Computed values

Compound & Space group & Case & Functional & Remark & Result & measured \\
\hline
BiCaK & P4/nmm, tetragonal & - & DFT-PBEsol & - & softest optical mode frequency at q = 0 (negative if unstable) 53.49 cm⁻¹ & - \\
Co3RuGeSi3 & R3, rhombohedral & -2% biaxial strain in the (0001) plane & DFT (r2SCAN) & - & density of states within about 0.2 eV of the Fermi energy 0.330 states/eV per atom; spin polarisation near the Fermi level -56.35 %; largest single-site spin moment (m_max) 0.417 Bohr magnetons & - \\
SnU & R-3m, rhombohedral & - & optB86b-vdW & - & density of states within about 0.2 eV of the Fermi energy 2.218 states/eV per atom; mean carrier speed at the Fermi energy 2.227 10⁵ m/s; spin polarisation near the Fermi level 62.65 %; largest single-site spin moment (m_max) 1.933 Bohr magnetons; relative total energy (P4/mmm phase taken as zero) -16.14 meV/atom & - \\
MoTiNbS6 & P3m1, trigonal & +1% biaxial strain in the (0001) plane & GFN1-xTB (tight binding) & doubtful: it relaxed to a cell whose proportions differ from the given one's by over 8% & atomic volume 17 Å3/atom & - \\
CoZrHf2 & Cmc21, orthorhombic & -2.4% uniaxial strain along [100], other dimensions held & hybrid DFT (HSE06) & - & calculated band gap Eg 0.0 eV & - \\
C6Cl2N4S2 & P21/c, monoclinic & at 6 GPa & rVV10 & - & harmonic average of the effective mass of holes over crystal directions 2.391 m_0 & - \\
Zn3Hg3CdTe7 & R3m, rhombohedral & - & SevenNet-l3i5 (machine-learned potential) & without LO-TO splitting & highest phonon wavenumber at q = 0 (without LO–TO splitting) 168 cm⁻¹ & - \\
NiSi & Pmmn, orthorhombic & +3.38% shear strain between [001] and [010] & DFT (r2SCAN) & - & R at 589 nm 52.23 %; refractive index n (λ = 589 nm) 3.289; extinction coefficient k at 589 nm 3.024; refractive index n (λ = 193 nm) 1.920; extinction coefficient k at 193 nm 2.660 & NiSi (Pnma): refractive index 2.431 (at 590.4 nm, polycrystalline film) \\
Sn2ZrPbO7 & P21/m, monoclinic & - & MACE-MPA-0 (machine-learned potential) & - & softest optical mode frequency at q = 0 (negative if unstable) 18.34 cm⁻¹ & - \\
Sn5CoU & P4/mmm, tetragonal & - & DFT-PBEsol & without LO-TO splitting & highest phonon wavenumber at q = 0 (without LO–TO splitting) 178 cm⁻¹ & - \\
NiGeO3 & R32, rhombohedral & - & r2SCAN+rVV10 & - & net magnetization 0.4 μB per atom & - \\
C12H10Cl2HgN2O4 & P-1 & - & vdW-DF-cx & doubtful: it includes the strain energy of another functional's geometry & enthalpy of formation -0.4 eV per atom & - \\